First-principles data

| crystal | symmetry | theory | remark | highest Γ-point phonon frequency [cm^-1] |
|---|---|---|---|---|
| MnP2O8 | C2/c | r2SCAN+U | without LO-TO splitting | 1134 |
| monoclinic CaCuGe<sub>2</sub>O<sub>6</sub> | C2/c, no. 15 | r2SCAN | without LO-TO splitting | 841 |
| rhombohedral zinc scandium aluminum oxide (Zn<sub>3</sub>ScAlO<sub>6</sub>) | R3m, no. 160 | r2SCAN | without LO-TO splitting | 710 |
| monoclinic lanthanum rhenium oxide (La<sub>3</sub>Re<sub>2</sub>O<sub>10</sub>) | C2/m, no. 12 | r2SCAN | without LO-TO splitting | 794 |
| tetragonal La<sub>4</sub>Si<sub>2</sub>O<sub>7</sub>S<sub>3</sub> | I4<sub>1</sub>/amd, no. 141 | r2SCAN | without LO-TO splitting | 1012 |
| orthorhombic Hg(ClO<sub>3</sub>)(OH) | Pbcm, no. 57 | r2SCAN+rVV10 | without LO-TO splitting | 3353 |
| triclinic C<sub>4</sub>H<sub>3</sub>Cl<sub>4</sub>O<sub>4</sub>Rb | P-1, no. 2 | r2SCAN+rVV10 | without LO-TO splitting | 3134 |
| PdGeF6 | P-31c | r2SCAN | without LO-TO splitting | 669 |
| triclinic SrB<sub>4</sub>O<sub>6</sub>F<sub>2</sub> | P-1, no. 2 | r2SCAN | without LO-TO splitting | 1445 |
| rhombohedral SrBiFeTiO<sub>6</sub> | R3, no. 146 | r2SCAN+U | without LO-TO splitting | 759 |
| tetragonal DyCr<sub>4</sub>Al<sub>8</sub> intermetallic | I4/mmm, no. 139 | r2SCAN | without LO-TO splitting | 394 |
| Ba4ZnTiTa2O12 | I41/amd | r2SCAN | has imaginary modes; without LO-TO splitting | 805 |